1. copper (111) surface with adsorbed BH, in-plane cell area 0.9 nm²: rev-vdW-DF2 (remark: lies above a mixture of thinner and denser layers in rev-vdW-DF2) adsorbate formation energy averaged over the layer, 4.4 nm⁻², with chemical potentials set by BH3(g) and H2(g) -1.02 eV, adsorbate formation energy averaged over the layer, 8.9 nm⁻², with chemical potentials set by BH3(g) and H2(g) -1.03 eV, adsorbate formation energy averaged over the layer, 13.3 nm⁻², with chemical potentials set by BH3(g) and H2(g) -0.99 eV